Calculated properties

Calculations on an O atom (bonded to 3 In and 1 Ga at 1.78 to 2.43 Å) in reduced-density amorphous InGaZnO4 (ρ = 5.53 g cm⁻³) (defect-free quenched configuration #3) with LAK on r2SCAN geometries (remark: such values missed their lab check; a learned potential made the glass) yield a NQCC C_Q for ¹⁷O of -3.32 MHz.